Computed values

1. a-In–Ga–Zn–O with cation ratio In:Ga:Zn = 3:1:2, nearest metal to an H on metal at an O vacancy holding two H (charge +2): LAK ΔSCF on r2SCAN geometries (remark: not checked against measurements; a learned potential made the glass; some sites include a lasting rearrangement of the glass) dispersion (1 s.d.) of indium 3d core-level shifts among the 4 such sites occupied by indium 0.28 eV